| crystal | space group | case | theory | result |
|---|---|---|---|---|
| Mg2PN3 | Cmc21 | Co substituting for Mg, 1 in 12 | DFT-HSE06 | lattice constant a 9.682 Å; lattice constant b 5.628 Å; lattice constant c 4.721 Å; mean distance from the doped site to its 4 nearest neighbours 2.070 Å; change in volume per atom -0.233 % |
| Co2ZrSi2 | I4/mmm | In substituting for Co, 25% In-doped | DFT-r2SCAN | lattice constant a 3.765 Å; lattice constant c 10.23 Å; mean distance from the doped site to its 4 nearest neighbours 2.504 Å; change in volume per atom 9.217 % |
| Cs3H2F | Immm | - | DFT-HSE06 | lattice constant a 4.420 Å; lattice constant b 6.271 Å; lattice constant c 13.32 Å; density 3.774 g/cm³; mean distance to the nearest neighbour 3.097 Å; shortest distance between two atoms 3.057 Å |
| SrNiTeO6 | P312 | - | DFT-PBEsol | lattice constant a 5.019 Å; lattice constant c 5.420 Å |